Calculated properties

Calculations on a single F adatom on Cu(100) with transition-state theory on RPBE with r2SCAN+rVV10's prefactor (remark: the same calculation in r2SCAN+rVV10 missed its lab check on barriers; only a scale, as the barrier is under 3 kT) yield a hopping rate per path in the easiest direction at 100 °C of 1.4e+11 s⁻¹, a hopping rate per path in the easiest direction at 250 °C of 3.1e+11 s⁻¹ and a hopping rate per path in the easiest direction at 400 °C of 4.9e+11 s⁻¹.